Simulation summary

Mo(NtBu)2(NMe2)2 adsorbed on TiN(111), with a full layer of NH in the places of the next N, coverage 0.68 per nm², intact | r²SCAN+rVV10 (remark: an idealized termination) | shortest non-bonded adsorbate H to surface H distance: 2.04 angstrom
SiH2(NEt2)2 adsorbed on Si(111), with one CH3 on each top Si atom, coverage 0.65 per nm², intact | r²SCAN+rVV10 | shortest non-bonded adsorbate H to surface H distance: 2.24 angstrom
SiH(NMe2)3 adsorbed on β-Si3N4(0001) with 6.0 F and 6.0 NH per nm², coverage 0.67 per nm², intact | r²SCAN+rVV10 | shortest non-bonded adsorbate H to surface H distance: 2.31 angstrom | largest change in d(Si–H) from the free to the adsorbed molecule: 0.024 angstrom | largest change in d(Si–N) from the free to the adsorbed molecule: -0.010 angstrom
B$_{2}$H$_{6}$ on Si-CH$_{3}$-terminated α-cristobalite SiO$_{2}$(101) (4.9 Si-CH$_{3}$ per nm²), associative (non-dissociative) adsorption at 0.61 nm⁻² | r²SCAN+rVV10 | shortest non-bonded adsorbate H to surface H distance: 2.40 angstrom | largest change in d(B–H) from the free to the adsorbed molecule: 0.003 angstrom
B2H6 adsorbed on hydroxylated rutile SnO2(110), with 4.7 terminal OH and 4.7 bridging OH per nm², coverage 0.78 per nm², intact | r²SCAN+rVV10 | shortest non-bonded adsorbate H to surface H distance: 2.08 angstrom | largest change in d(B–H) from the free to the adsorbed molecule: 0.004 angstrom
HBr adsorbed on Si0.5Ge0.5(100)-(2×1), with one H on each dimer atom, coverage 0.82 per nm², intact | r²SCAN+rVV10 (remark: one random arrangement of the alloy) | shortest non-bonded adsorbate H to surface H distance: 1.81 angstrom | largest change in d(Br–H) from the free to the adsorbed molecule: 0.015 angstrom
SiH(NMe2)3 adsorbed on 4H-SiC(0001), with one OH on each top Si atom, coverage 1.02 per nm², intact | r²SCAN+rVV10 (remark: an idealized termination) | shortest non-bonded adsorbate H to surface H distance: 2.09 angstrom | largest change in d(Si–N) from the free to the adsorbed molecule: 0.015 angstrom | largest change in d(C–N) from the free to the adsorbed molecule: 0.011 angstrom
RuCp2 adsorbed on AlN(0001), with NH2 on three in four of the top Al atoms and NH3 on the rest, associative (non-dissociative) adsorption at 1.00 nm⁻² | r²SCAN+rVV10 (remark: the slab has an unscreened polarization field) | shortest non-bonded adsorbate H to surface H distance: 2.22 angstrom